Computed values

* rhombohedral Co3Li2O8Ta (R-3m), -2% axial strain in the [0001] direction: PBE hole conductivity effective mass (directional harmonic mean) 2.772 mₑ
* Li2SrSnS4 (I-42m), at 2 GPa: optB88-vdW hole conductivity effective mass (directional harmonic mean) 0.799 mₑ
* trigonal GeHf2O6 (P-3m1): PBE hole conductivity effective mass (directional harmonic mean) 0.970 mₑ
* BiSbTe3, 2D form, biaxial strain ε∥ = +1%: PBEsol hole conductivity effective mass (directional harmonic mean) 0.496 mₑ, E(ε) − E(0) 1.417 meV atom⁻¹, mean in-plane stress (σxx + σyy)/2 (negative in compression) 0.710 N/m
* rhombohedral H6Na3O7Ta (R3), (0001) biaxial strain, ε∥ = +2.4%, ε⊥ = 0: PBE (remark: doubtful) hole conductivity effective mass (directional harmonic mean) 5.632 mₑ
* Sr2TiSnO6 (Amm2): PBE hole conductivity effective mass (directional harmonic mean) 1.214 mₑ
* orthorhombic ordered W0.75Mo0.25Se2 (Pmm2), -1.6% axial strain in the [100] direction: GFN1-xTB (tight binding) hole conductivity effective mass (directional harmonic mean) 0.823 mₑ, E(ε) − E(0) 2.648 meV atom⁻¹, uniaxial stress (tension positive) -2.844 GPa
* defect chalcopyrite CdAl2Te4 (I-4), -3% biaxial strain in the (001) plane: r2SCAN+rVV10 hole conductivity effective mass (directional harmonic mean) 0.292 mₑ
* orthorhombic silicon(IV) oxide (Ima2), +0.5% biaxial strain parallel to (001): r2SCAN (remark: doubtful) hole conductivity effective mass (directional harmonic mean) 3.711 mₑ
* monoclinic CuLaS2 (P2_1/c), +1% axial strain in the [010] direction: PBE hole conductivity effective mass (directional harmonic mean) 0.501 mₑ, E(ε) − E(0) 0.665 meV atom⁻¹, uniaxial stress (tension positive) 1.018 GPa
* alpha-gallia (R-3c): GLLB-SC hole conductivity effective mass (directional harmonic mean) 1.531 mₑ
* Li2TaNbO6 (R3), +2.25% biaxial strain in the (10-10) plane, other dimensions held: RPBE (remark: doubtful) hole conductivity effective mass (directional harmonic mean) 2.124 mₑ
* tetragonal Ba2I6NaTl (P4/mmm): PBEsol hole conductivity effective mass (directional harmonic mean) 1.788 mₑ
* rhombohedral ordered AlP0.75As0.25 (R3m), +4.5% shear deformation between [0001] and [11-20]: PBE+D3(BJ) hole conductivity effective mass (directional harmonic mean) 0.345 mₑ, E(ε) − E(0) 5.416 meV atom⁻¹, stress in shear 1.845 GPa
* LiNbO2 (P63/mmc), +2% biaxial strain in the (0001) plane: r2SCAN hole conductivity effective mass (directional harmonic mean) 0.608 mₑ, E(ε) − E(0) 12.57 meV atom⁻¹, mean in-plane normal stress in the tension-positive convention 10.57 GPa
* trigonal C2Na2Pd (P-3m1), external pressure of 5 GPa: r2SCAN hole conductivity effective mass (directional harmonic mean) 1.649 mₑ
* trigonal ordered Sn0.5Si0.5S2 (P3m1): PBE+D3(BJ) hole conductivity effective mass (directional harmonic mean) 0.713 mₑ
* brownmillerite barium indium oxide, -2.25% axial strain in the [100] direction: PBEsol (remark: doubtful) hole conductivity effective mass (directional harmonic mean) 0.731 mₑ
* tetragonal AlGa2Sb3 (I-4m2): LDA hole conductivity effective mass (directional harmonic mean) 0.082 mₑ, Voigt–Reuss–Hill shear modulus 33.74 GPa, VRH-averaged elastic modulus E 84.34 GPa, C11 107.0 GPa, C12 21.39 GPa
* Mg3Zn2O5 (R-3m), at 8 GPa: PBEsol hole conductivity effective mass (directional harmonic mean) 1.137 mₑ
* monoclinic ordered ZnSi0.5Ge0.5As2 (Pc): r2SCAN hole conductivity effective mass (directional harmonic mean) 0.183 mₑ
* monoclinic ordered Sn1.5Ge1.5N4 (Pm), -2.25% biaxial strain parallel to (001): PBEsol (remark: doubtful) hole conductivity effective mass (directional harmonic mean) 1.741 mₑ
* Li2ZrTeO6 (R3), +1.6% biaxial strain in the (0001) plane: r2SCAN+D3(BJ)-ATM+SOC (remark: doubtful) hole conductivity effective mass (directional harmonic mean) 2.248 mₑ
* BaTiO3 (Amm2), +3% uniaxial strain along [100]: LDA hole conductivity effective mass (directional harmonic mean) 1.214 mₑ
* monoclinic ordered Sn0.125Si0.875C (Pm), +3% shear deformation between [010] and [100]: PBEsol hole conductivity effective mass (directional harmonic mean) 0.665 mₑ, E(ε) − E(0) 5.120 meV atom⁻¹, stress in shear 4.976 GPa
* orthorhombic Ca3O9Sn2Zr (Cmmm), using the Pb3ZrSn2O9 cell parameters: r2SCAN+rVV10 (remark: doubtful) hole conductivity effective mass (directional harmonic mean) 1.232 mₑ
* monoclinic As4Si2Sr3 (C2/c): LAK hole conductivity effective mass (directional harmonic mean) 0.442 mₑ
* cubic AlH6LiNa2 (Fm-3m), +1% axial strain in the [110] direction: PBEsol (remark: doubtful) hole conductivity effective mass (directional harmonic mean) 0.600 mₑ
* orthorhombic ordered Hf0.25Ti0.25Zr0.5O2 (Immm): RPBE hole conductivity effective mass (directional harmonic mean) 2.202 mₑ
* hexagonal MoSSe (P-6m2): PBE+D3(BJ) hole conductivity effective mass (directional harmonic mean) 0.778 mₑ
* Li4AsH (I41/a), -2.25% uniaxial strain along [001], other dimensions held: revPBE hole conductivity effective mass (directional harmonic mean) 0.977 mₑ, E(ε) − E(0) 0.235 meV atom⁻¹, uniaxial stress (tension positive) -1.600 GPa
* MgZn3S4 (Pm): vdW-DF-C09 hole conductivity effective mass (directional harmonic mean) 0.465 mₑ